Compound  Symmetry  System  Functional  Remark  Formation energy [eV]
W₆NbTa  P4/mmm  neutral Nb monovacancy, 32-atom cell, μi = μi(pure element)  DFT-PBEsol  -  4.51
ZrSc₃O₆  P2₁/m  neutral Sc monovacancy (site 1 of 3), 40-atom cell, μi = μi(pure element)  r2SCAN+rVV10  -  3.79
Ga₃InP₂As₂  Amm2  neutral Ga monovacancy (site 1 of 2), 32-atom cell, μi = μi(pure element)  DFT-PBEsol  doubtful  3.41
Be₂Cl₃I  Cm  neutral I-on-Cl antisite (site 2 of 3), 36-atom cell, μi = μi(pure element)  DFT-r2SCAN  doubtful: it includes the strain energy of another functional's geometry  1.34
ScHf3Zn8  P3m1  neutral Hf vacancy (next to 4 Hf and 12 Zn), 36-atom cell, from the pure elements  SOGGA  doubtful: it includes the strain energy of another functional's geometry  2.30
Sr2YRh4Sb3  P-4m2  neutral Sr vacancy, 30-atom cell, from the pure elements  DFT-HSE06  doubtful: it includes the strain energy of another functional's geometry  3.13
Zr₂Hf₆N  Fm-3m  neutral Zr monovacancy, 36-atom cell, μi = μi(pure element)  DFT-r2SCAN  doubtful  2.79
AlIn₆Sb₇  R3  neutral Al-on-In antisite (site 2 of 2), 42-atom cell, μi = μi(pure element)  PET-OMat-S (machine-learned potential)  -  0.00
ZnLa₂O₂  I4/mmm  neutral Zn monovacancy, 25-atom cell, μi = μi(pure element)  DFT-PBEsol  -  0.18
SnAg₂Te₃  Cc  neutral interstitial Sn, 36-atom cell, μi = μi(pure element)  DFT-PBEsol  -  0.52
CuSnBi  F-43m  neutral Bi-on-Sn antisite, 24-atom cell, from the pure elements  DFT-HSE06  doubtful: it includes the strain energy of another functional's geometry  0.14
CaTa2O6  C2/m  neutral O interstitial, 36-atom cell, from the pure elements  DFT-r2SCAN  -  0.89
Cu₂SiSe₄  I-42m  neutral Cu monovacancy, 35-atom cell, μi = μi(pure element)  DFT-PBEsol  -  1.23
Zr₂Ti₄C₅  R-3m  neutral Ti monovacancy (site 1 of 2), 33-atom cell, μi = μi(pure element)  r2SCAN+SOC  doubtful: it includes the strain energy of another functional's geometry  4.05
GaIn₆P₆Sb  Cm  neutral Ga-on-In antisite (site 2 of 6), 42-atom cell, μi = μi(pure element)  DFT-r2SCAN  -  -0.08
CoV₈  I4/mmm  neutral Co-on-vanadium antisite (next to 1 Co and 13 V), 27-atom cell, Co-rich growth conditions  DFT-r2SCAN  -  -0.41
LaAu9Zn3  P-1  neutral Au interstitial, 26-atom cell, from the pure elements  DFT-PBEsol  -  1.65
SnZrSe₄  -  neutral Se monovacancy (site 2 of 3) in a sheet, 36-atom cell, μi = μi(pure element)  DFT-PBEsol  -  2.05
HgCd₇S₆Te₂  P3m1  neutral S monovacancy (site 6 of 6), 48-atom cell, μi = μi(pure element)  DFT-HSE06  doubtful: it includes the strain energy of another functional's geometry  2.33
Ni₄PdPt₄Fe₃  Pm  neutral Fe monovacancy (next to 5 Ni and 7 Pt), 24-atom cell, μi = μi(pure element)  WC  doubtful: it includes the strain energy of another functional's geometry  1.68
alpha-SrGeP₂O₈  -  neutral P monovacancy, 48-atom cell, μi = μi(pure element)  r2SCAN+D3(BJ)  -  12.85
In2Al2AsSb3  Pm  neutral Sb vacancy (site 2 of 3), 32-atom cell, from the pure elements  MACE-MPA-0+D3(BJ) (machine-learned potential)  -  1.53
TlKRb₂Br₄  P2/m  neutral Br monovacancy (next to 2 K, 3 Rb and 1 Tl), 32-atom cell, μi = μi(pure element)  r2SCAN+rVV10  -  4.34
InBiSb₆Te₁₂  P1  neutral Te monovacancy (site 1 of 12), 40-atom cell, μi = μi(pure element)  r2SCAN+D4  -  1.65
YSc6InN8  R3m  neutral N vacancy (site 1 of 8), 48-atom cell, from the pure elements  BEEF-vdW  doubtful: it includes the strain energy of another functional's geometry  3.23
ZrIBr₂  Amm2  neutral Zr-on-I antisite, 32-atom cell, μi = μi(pure element)  PET-MAD-S 1.6 (machine-learned potential)  doubtful: it includes the strain energy of another functional's geometry  5.22
HgSrO₂  R-3m  neutral Hg-on-Sr antisite, 28-atom cell, μi = μi(pure element)  PBEsol+D3(BJ)  doubtful: it includes the strain energy of another functional's geometry  6.24
GeSi6C6Sn  Cm  neutral Si vacancy (site 4 of 6), 42-atom cell, from the pure elements  DFT-r2SCAN  -  5.72
V₂TaZrGe₂  P4mm  neutral Ta-on-vanadium antisite, 24-atom cell, μi = μi(pure element)  DFT-PBEsol  -  0.37
PtSc₆Se₂  P-62m  neutral Sc monovacancy (11-fold site), 27-atom cell, μi = μi(pure element)  PET-OMat-S (machine-learned potential)  -  0.81
Sr2NiCuSb2  P-6m2  neutral Ni vacancy, 24-atom cell, from the pure elements  DFT-PBEsol  -  0.09
Sn₂GeSi₂  P1  neutral Ge monovacancy (next to 1 Si and 3 Sn), 30-atom cell, μi = μi(pure element)  optB86b-vdW  doubtful: it includes the strain energy of another functional's geometry  1.56